First-principles data

r2SCAN predicts that the 197Au Mössbauer parameters of AuGeSiP3 in No. 8 has an Au quadrupole splitting of -0.52 mm/s, a Vzz at the Au nucleus of -4.77 ×10²¹ V/m² and an electric field gradient asymmetry η at the gold nucleus of 0.48. r2SCAN predicts that the 197Au Mössbauer spectrum of Pd5Cu2Au in I4/mmm has an Au quadrupole splitting of -0.48 mm/s, a Vzz at the Au nucleus of -4.57 ×10²¹ V/m² and an electric field gradient asymmetry η at the gold nucleus of 0.00. r2SCAN gives the 193Ir Mössbauer parameters of La3IrGa3Sn2 intermetallic in No. 189 an Ir quadrupole splitting of 0.32 mm/s, a Vzz at the Ir nucleus of 2.09 ×10²¹ V/m² and an electric field gradient asymmetry η at the iridium nucleus of 0.00. r²SCAN+rVV10 gives the 197Au Mössbauer parameters of barium gold antimonide Ba2AuSb3 in No. 69 an Au quadrupole splitting of 2.93 mm/s, a Vzz at the Au nucleus of 25.9 ×10²¹ V/m² and an electric field gradient asymmetry η at the gold nucleus of 0.63. r2SCAN predicts that the 197Au Mössbauer parameters of bismuth gold oxide BiAuO3 in No. 63 has an Au quadrupole splitting of -1.45 mm/s, a Vzz at the Au nucleus of -13.6 ×10²¹ V/m² and an electric field gradient asymmetry η at the gold nucleus of 0.11. r2SCAN gives the 197Au Mössbauer parameters of Ti4AuSiC2 in No. 187 an Au quadrupole splitting of -3.68 mm/s, a Vzz at the Au nucleus of -34.7 ×10²¹ V/m² and an electric field gradient asymmetry η at the gold nucleus of 0.00. r2SCAN predicts that the 193Ir Mössbauer parameters of lutetium iridium silicide LuIrSi in No. 62 has an Ir quadrupole splitting of -2.65 mm/s, a Vzz at the Ir nucleus of -15.6 ×10²¹ V/m² and an electric field gradient asymmetry η at the iridium nucleus of 0.80. r2SCAN predicts that the 197Au Mössbauer parameters of gold phosphide AuP in No. 74 has an Au quadrupole splitting of -6.33 mm/s, a Vzz at the Au nucleus of -59.6 ×10²¹ V/m² and an electric field gradient asymmetry η at the gold nucleus of 0.09. r2SCAN gives the 193Ir Mössbauer parameters of Ir3Zn4 intermetallic in No. 176 an Ir quadrupole splitting of -0.38 mm/s, a Vzz at the Ir nucleus of -2.42 ×10²¹ V/m² and an electric field gradient asymmetry η at the iridium nucleus of 0.29. r2SCAN predicts that the 197Au Mössbauer parameters of Th2Au intermetallic in No. 140 has an Au quadrupole splitting of 0.65 mm/s, a Vzz at the Au nucleus of 6.17 ×10²¹ V/m² and an electric field gradient asymmetry η at the gold nucleus of 0.00. r2SCAN gives the 197Au Mössbauer parameters of Ba4AuSn intermetallic in No. 15 an Au quadrupole splitting of 3.14 mm/s, a Vzz at the Au nucleus of 28.2 ×10²¹ V/m² and an electric field gradient asymmetry η at the gold nucleus of 0.56. r2SCAN predicts that the 197Au Mössbauer parameters of La3RhAu intermetallic in No. 63 has an Au quadrupole splitting of -2.32 mm/s, a Vzz at the Au nucleus of -21.3 ×10²¹ V/m² and an electric field gradient asymmetry η at the gold nucleus of 0.39. r2SCAN predicts that the 197Au Mössbauer parameters of AuGaAl intermetallic in No. 131 has an Au quadrupole splitting of -0.44 mm/s, a Vzz at the Au nucleus of -3.76 ×10²¹ V/m² and an electric field gradient asymmetry η at the gold nucleus of 0.77. r²SCAN+rVV10 gives the 193Ir Mössbauer parameters of strontium iridium tin nitride Sr5IrSnN2 in No. 123 an Ir quadrupole splitting of -11.05 mm/s, a Vzz at the Ir nucleus of -71.6 ×10²¹ V/m² and an electric field gradient asymmetry η at the iridium nucleus of 0.00. r2SCAN gives the 197Au Mössbauer parameters of Ca2AuO2Cl in No. 166 an Au quadrupole splitting of -4.78 mm/s, a Vzz at the Au nucleus of -45.1 ×10²¹ V/m² and an electric field gradient asymmetry η at the gold nucleus of 0.00. r2SCAN predicts that the 197Au Mössbauer parameters of yttrium gold antimonide Y3Au3Sb4 in No. 220 has an Au quadrupole splitting of 0.14 mm/s, a Vzz at the Au nucleus of 1.32 ×10²¹ V/m² and an electric field gradient asymmetry η at the gold nucleus of 0.00.